First-principles data

the aqueous cleavage of the Zn-O bond of Zn(OH)(H2O)2-OGa(OH)2(H2O) (a cluster model of an oxide of In, Ga, Zn or Sn, such as IGZO or ITO) by HF with H3O⁺ (reactants plus 3 explicit H2O, preformed etchant complex conc. 1 M, incoming group attaches to the metal first) was studied in ωB97M-V/SMD//B3LYP-D4 (remark: this method missed its lab check; the metal has fewer neighbors than in many solids, so may react far more easily than its film; the metal may hold too few waters; ωB97M-V's barriers on metals are below measured ones; forms with a further bridge, which can be much lower, were left out), where its Gibbs energy barrier at 25 °C (largest rise from the reactants or any minimum reached first) equals 26.5 kJ/mol and its log10 of the Eyring rate per bond in s⁻¹ (25 °C, 1 mol/L of preassociated etchant) equals 8.2.
Within ωB97M-V/SMD//B3LYP-D4, the aqueous cleavage of the Si-Si bond of SiH(SiH3)(OH)-SiH3 (a cluster model of silicon) by HF (3 further explicit waters, etchant at 1 mol/L, associative path) (remark: this method missed its lab check) is found to have a Gibbs energy barrier at 25 °C (largest rise from the reactants or any minimum reached first) of 84.7 kJ/mol, a log10 of the Eyring rate per bond in s⁻¹ (25 °C, 1 mol/L of etchant) of -2.1 and a log10 of the second-order Eyring rate constant per bond in L mol⁻¹ s⁻¹ (25 °C, dilute limit) of -2.1.